First-principles data

Hf$_{2}$CN [C2/m], [100] axis strained uniaxially by -2% / GGA-PBEsol / density of states within about 0.4 eV of the Fermi level: 0.202 states/eV per atom / energy relative to the unstrained cell: 6.957 meV/atom / uniaxial stress, positive in tension: -8.983 GPa
ordered CoGe$_{0.25}$Si$_{0.75}$ [P2$_{1}$], lattice fixed to that of Pt$_{4}$GeSi$_{3}$ / GGA-PBEsol / density of states within about 0.4 eV of the Fermi level: 1.041 states/eV per atom
TaWCrC [P3m1] / DFT-LDA / density of states within about 0.4 eV of the Fermi level: 0.804 states/eV per atom / energy relative to the P-3m1 order with 0% unlike pairs: -8.794 meV/atom
Zr$_{4}$Co$_{7}$Ge$_{6}$ [Im$\bar{3}$m], (001) in-plane biaxial strain of +0.8% / GGA-PBEsol / density of states within about 0.4 eV of the Fermi level: 0.503 states/eV per atom / energy relative to the unstrained cell: 1.832 meV/atom / mean in-plane stress, positive in tension: 2.626 GPa
Ta$_{3}$WC$_{4}$ [C2/c], [100] axis strained uniaxially by +1.6% / DFT-LDA / density of states within about 0.4 eV of the Fermi level: 0.331 states/eV per atom / energy relative to the unstrained cell: 4.329 meV/atom / uniaxial stress, positive in tension: 8.062 GPa
Hf$_{3}$W$_{3}$C$_{5}$ [Cm], (001) in-plane biaxial strain of +1.5% / DFT-LDA / density of states within about 0.4 eV of the Fermi level: 0.370 states/eV per atom
Ti$_{3}$NbO$_{8}$ [P2/m], (100) in-plane biaxial strain of +3% / GFN1-xTB (tight binding) / density of states within about 0.4 eV of the Fermi level: 0.336 states/eV per atom / energy relative to the unstrained cell: 12.25 meV/atom / mean in-plane stress, positive in tension: 6.837 GPa
TaSn3Se8 [P2/m] / DFT-LDA / density of states within about 0.4 eV of the Fermi level: 0.237 states/eV per atom
Nb$_{8}$CN$_{7}$ [C2/m], [100] axis strained uniaxially by -0.5% / r²SCAN / density of states within about 0.4 eV of the Fermi level: 0.265 states/eV per atom / energy relative to the unstrained cell: 0.400 meV/atom / uniaxial stress, positive in tension: -2.455 GPa
TiTa$_{2}$NbAl$_{12}$ [Pmmm], strained +2.25% in shear between [010] and [001] / DFT-LDA / density of states within about 0.4 eV of the Fermi level: 0.250 states/eV per atom
Ge-I / GGA-PBEsol (remark: doubtful) / density of states within about 0.4 eV of the Fermi level: 0.042 states/eV per atom
Sn$_{2}$GeSi$_{4}$ [R3m], (0001) in-plane biaxial strain of +0.5% / GGA-PBE / density of states within about 0.4 eV of the Fermi level: 0.138 states/eV per atom / energy relative to the unstrained cell: 0.452 meV/atom / mean in-plane stress, positive in tension: 0.678 GPa
WNbS$_{3}$Te [P$\bar{6}$m2] / GGA-PBEsol (remark: doubtful) / density of states within about 0.4 eV of the Fermi level: 0.392 states/eV per atom
HfZr$_{2}$N$_{3}$ [P$\bar{3}$m1] / r²SCAN / density of states within about 0.4 eV of the Fermi level: 0.252 states/eV per atom
TaVCN [P31m], [11$\bar{2}$0] axis strained uniaxially by -0.75% / RPBE / density of states within about 0.4 eV of the Fermi level: 0.619 states/eV per atom
ordered Hf$_{0.25}$Zr$_{0.375}$Ti$_{0.375}$N [P2/m], (001) in-plane biaxial strain of -4.5% / GGA-PBEsol / density of states within about 0.4 eV of the Fermi level: 0.315 states/eV per atom / energy relative to the unstrained cell: 110.0 meV/atom / mean in-plane stress, positive in tension: -40.83 GPa
Pd7Al2Ga2 [P-6m2], on the lattice of Ni7Al2Ga2 / GGA-PBE / density of states within about 0.4 eV of the Fermi level: 0.317 states/eV per atom
WIr3O8 [P2/m] / revTPSS / density of states within about 0.4 eV of the Fermi level: 0.506 states/eV per atom
Ru$_{4}$IrCu$_{3}$Al$_{6}$ [Amm2], (001) plane strained biaxially by +1.5%, remaining dimensions unchanged / vdW-DF / density of states within about 0.4 eV of the Fermi level: 0.503 states/eV per atom
L11 CoPt [R$\bar{3}$m], AFM, alternating (11$\bar{2}$0) planes / GGA-PBE / density of states within about 0.4 eV of the Fermi level: 1.832 states/eV per atom / largest spin moment on one atom: 1.503 μB; vs lab value: CoPt (CuAuI type, P4/mmm): ordered moment 1.6 μB (for Co, ordered)
ordered NbMoS$_{0.5}$Se$_{3.5}$ [P3m1], (0001) in-plane biaxial strain of -0.5% / optB88-vdW / density of states within about 0.4 eV of the Fermi level: 0.388 states/eV per atom
ordered Hf$_{0.25}$Zr$_{0.25}$Ti$_{0.5}$N [Fmmm] / r²SCAN / density of states within about 0.4 eV of the Fermi level: 0.410 states/eV per atom / energy relative to the I-4m2 order: 6.877 meV/atom
SnGeSb4Te8 [C2/m], -2.4% biaxial strain in the (100) plane, other dimensions held / GGA-PBE / density of states within about 0.4 eV of the Fermi level: 0.432 states/eV per atom / mean in-plane stress, positive in tension: -2.545 GPa
WMo$_{2}$VSe$_{8}$ [Pmm2] / GGA-PBE (remark: doubtful) / density of states within about 0.4 eV of the Fermi level: 0.283 states/eV per atom